Simulation summary

[r2SCAN on HSE06 geometries] AlN, Ge substitutional on Al next to an Al vacancy defect (Ge(Al)–Vac(Al)), charge 0, spin 1, about C1 symmetry, nucleus: Al with 4 N at 1.87 to 1.92 Å, 4.59 Å from the atom with the most spin (remark: the isotropic part lacks core polarization): ²⁷Al isotropic hyperfine coupling constant = -13.5 MHz, ²⁷Al dipolar hyperfine coupling b (A∥ = a_iso + 2b) = 0.33 MHz
[PBEsol on HSE06 geometries] α-Al2O3 in R-3c, Ge on Al's site next to Zn on Al's site, charge +1, spin 1/2, about C1 symmetry, nucleus: Al with 6 O at 1.85 to 1.95 Å, 1.86 Å from the atom with the most spin (remark: the isotropic part lacks core polarization): ²⁷Al isotropic hyperfine coupling constant = -8.19 MHz, ²⁷Al dipolar hyperfine coupling b (A∥ = a_iso + 2b) = -0.43 MHz